Computed values

vapor-phase conversion of Al(CH₃)₃ and Si₂H₆ into AlH(CH₃)₂ and CH₃SiH₂SiH₃ by exchange of ligands | transition-state theory with Eckart tunneling on r2SCAN-D4//ωB97X-D3(BJ) (remark: not checked against measurements) | log10(k∞/cm³ molecule⁻¹ s⁻¹) at 100 °C: -25.9 | log10(k∞/cm³ molecule⁻¹ s⁻¹) at 200 °C: -23.5 | log10(k∞/cm³ molecule⁻¹ s⁻¹) at 300 °C: -21.9 | log10(k∞/cm³ molecule⁻¹ s⁻¹) at 400 °C: -20.8
Ru(0001)-(2×2) with 0.25 ML of O in hcp sites, N atom (in C6H18HfN3; bonded to 2 C and Hf, and to Ru of the surface) of the adsorbed product of the step Hf(NMe2)4 → Hf(NMe2)3* + NMe2*, surface coverage 0.99 nm⁻² | PBEsol ΔSCF on r2SCAN+rVV10 geometries (remark: not checked against measurements; the product may have lower forms) | vacuum-referenced N 1s binding-energy shift (work function of the adsorbate-free surface added) vs. N bonded to 2 C and Hf in gas-phase tetrakis(dimethylamino)hafnium: 0.57 eV
cubic Ir-Al compound IrAl (Pm3̄m), freestanding 1.06 nm (110) film, 5 atomic planes, ordered array of 7.9 H adatoms per nm² on the upper surface | r²SCAN (remark: this method missed its lab check on elements' work functions) | WF (avg. of top and bottom faces): 5.12 eV
amorphous InGaZnO₄ cooled from the melt at 270 K/ps, O atom (of a hydroxyl; neighbours In at 2.15 Å (which has 5 O), In at 2.18 Å (6 O), In at 2.43 Å (7 O); H at 0.978 Å; 0.98 Å from the defect) at interstitial H (charge +1; as a hydroxyl; nearest metals In at 2.6 Å, In at 2.7 Å, In at 2.8 Å, Ga at 2.8 Å and Zn at 2.9 Å) | r2SCAN ΔSCF (remark: a learned potential made the glass; includes a lasting rearrangement of the glass; without the cell's charged background, about 0.2 eV higher per unit of positive charge) | O 1s binding energy relative to the average for oxygen in the defect-free film: 1.39 eV
gaseous Ti(NEt2), name: (diethylamido)titanium | r2SCAN-D4//ωB97X-D3(BJ) (remark: not checked against measurements; a ground state's spin is unsure; not a one-electron transition, so may not be a spectrum's first strong band) | IP_vert: 5.84 eV
electron-impact dissociative attachment of SiH₂FCl gas forming SiHFCl and H⁻ | r2SCAN-D4//ωB97X-D3(BJ) (remark: not checked against measurements) | thermochemical onset at 0 K: 3.10 eV
clean Rh(111), ordered monolayer of the thiol C8H18S (R-SH → RS* + ½ H2, R = octyl), 5.36 molecules/nm², 1 per cell | rev-vdW-DF2 (remark: not checked against measurements) | ΔE_rxn per molecule (vs uncoated surface + gas, negative if favourable): -2.42 eV | area-normalised energy of reaction between the uncoated substrate and the vapour (negative when exothermic): -13.0 eV/nm² | bare-surface work function Φ0: 5.46 eV
polar orthorhombic (Pca21) ZrO2 with In on 3.12% of the cation sites and Nb on 3.12% of the cation sites, stress-free, one quasi-random Zr30InNbO64 cell, uniform polarization reversal with oxygen crossing the cation planes, through Pbcm | r2SCAN+rVV10 | mean anion displacement between the two polarization states, relative to the cations: 0.697 Å | Z* of an anion averaged over its travel: -2.02 e